Computed values

PBEsol on HSE06 geometries predicts that a silicon self-interstitial (Siᵢ) in diamond cubic Si (charge +1, spin 1/2, about C3v symmetry, nucleus: Si with 4 Si at 2.35 to 2.39 Å, 5.19 Å from the atom with the most spin) (remark: this charge is never the stable one) has an integrated spin magnetization in the atom's Voronoi volume of 0.013 electrons. HSE06 predicts that substitutional platinum on the silicon site (Pt_Si) in quartz (SiO₂) (P3₂21) (charge +1, spin 1/2, about C2 symmetry, nucleus: Pt with 4 O at 1.83 to 1.89 Å, part of the defect and with the most spin) (remark: the ground state is unsure) has an integrated spin magnetization in the atom's Voronoi volume of 0.418 electrons, a l = 0 projected spin population in the atom's PAW sphere of -0.003 electrons, a l = 1 component of the spin population in the atom's PAW sphere of 0.016 electrons and a d-projected spin magnetization within the atom's PAW sphere of 0.356 electrons. DD-PBE0 on HSE06 geometries predicts that the tungsten interstitial (Wᵢ) in monoclinic HfO₂ (charge -3, spin 1/2, about C1 symmetry, nucleus: Hf with 7 O at 2.06 to 2.35 Å and 1 W at 2.73 Å, 2.73 Å from the atom with the most spin) (remark: this charge is never the stable one) has an integrated spin magnetization in the atom's Voronoi volume of 0.034 electrons. PBEsol on HSE06 geometries predicts that substitutional boron on the germanium site neighboring a silicon vacancy defect (B_Ge–Vac_Si) in zinc-blende SiGe (F4̄3m) (an ordered alloy, charge 0, spin 1/2, about Cs symmetry, nucleus: Ge with 3 Si at 2.39 to 2.40 Å, with the most spin) has an integrated spin magnetization in the atom's Voronoi volume of 0.297 electrons. r2SCAN on HSE06 geometries predicts that substitutional iron on the silicon site (Fe_Si) in 4H-SiC (4H polytype, charge -1, spin 5/2, on the hexagonal site of Si, about C3v symmetry, nucleus: C with 4 Si at 1.88 to 1.89 Å, 4.76 Å from the atom with the most spin, mean of 3 alike) has an integrated spin magnetization in the atom's Voronoi volume of 0.017 electrons. HSE06 gives a nitrogen-on-silicon antisite defect (N_Si) in beta-Si₃N₄ (charge -2, spin 1/2, about C1 symmetry, nucleus: Si with 4 N at 1.73 to 1.78 Å, 2.76 Å from the atom with the most spin) an integrated spin magnetization in the atom's Voronoi volume of 0.017 electrons, a l = 0 projected spin population in the atom's PAW sphere of 0.002 electrons, a l = 1 component of the spin population in the atom's PAW sphere of 0.004 electrons and a d-projected spin magnetization within the atom's PAW sphere of 0.004 electrons. DD-PBE0 on HSE06 geometries predicts that substitutional copper on the silicon site (Cu_Si) in sinoite (Si₂N₂O) (charge -2, spin 1/2, about C1 symmetry, nucleus: Si with 1 O at 1.57 Å and 3 N at 1.74 to 1.75 Å, 3.02 Å from the atom with the most spin) has an integrated spin magnetization in the atom's Voronoi volume of 0.004 electrons. DD-PBE0 on HSE06 geometries gives C on O's site next to a vacancy of O in HfZrO4 (Pc) (polar orthorhombic phase, Hf and Zr in alternate (001) planes, charge +1, spin 1/2, on the O site with 2 Hf and 2 Zr at a mean 2.19 Å and the O site with 2 Hf and 2 Zr at a mean 2.19 Å, about C1 symmetry, nucleus: Hf with 5 O at 2.04 to 2.20 Å and 1 C at 2.19 Å, 2.19 Å from the atom with the most spin) (remark: this charge is never the stable one) an integrated spin magnetization in the atom's Voronoi volume of 0.007 electrons.